Computed values

monoclinic hafnia, N–H complex (N_{O}–Hᵢ), at the O site with 3 Hf neighbors (average distance 2.08 Å), spin moment 1 μB in the +1 charge state and 0 μB in the 0 charge state by HSE06 (remark: one charge is never the lowest (negative U); such barriers missed their lab check, and real ones can be far lower) -> Eb,n (classical, CC diagram, q = +1 before capture) 1.75 eV, activation barrier for capture of an electron at charge +1, Marcus model 2.14 eV